DFT results

DFT-PBEsol run on WMoTe4, sheet finished: enthalpy of formation = -0.2 eV per atom